DFT results

When RhTiVO₆ [P-42₁m] is calculated with r2SCAN meta-GGA, the volume is 10.3 Å³ per atom.
When elpasolite Cs₂NaScCl₆ is calculated with r2SCAN meta-GGA, the volume is 29.1 Å³ per atom.
We ran r2SCAN+rVV10 on Rb₂Na₂Bi₂Si₂O₇(CO₃)₂ [C2] and found that its volume is 14.0 Å³ per atom.
When In₁₁CrW₁₂O₄₈ [Fmmm] is calculated with r2SCAN+U, the volume is 12.0 Å³ per atom.
When ZrNb₇In₂₀ [Amm2] is calculated with r2SCAN meta-GGA, the volume is 21.9 Å³ per atom.
We ran r2SCAN+rVV10 on BaGa₂Te₄ [I422] and found that its volume is 34.8 Å³ per atom.
We ran revTPSS on Ti₂BN [Pmmm] and found that its volume is 10.0 Å³ per atom.
We ran r2SCAN meta-GGA on Mn₂Rh₂Sb [P4/nmm] and found that its volume is 16.8 Å³ per atom.
When Ba₂NbAs₃ [Pnma] is calculated with r2SCAN+rVV10, the volume is 31.5 Å³ per atom.
We ran r2SCAN meta-GGA on Bi₂Hf₃₁Ti₁₁O₈₈ [P1] and found that its volume is 11.1 Å³ per atom.
When Li₄Al₄AsSe₆Br [F-43m] is calculated with r2SCAN+rVV10, the volume is 22.6 Å³ per atom.
We ran r2SCAN meta-GGA on CsSc₂SnTe₂ [P-3m1] and found that its volume is 32.0 Å³ per atom.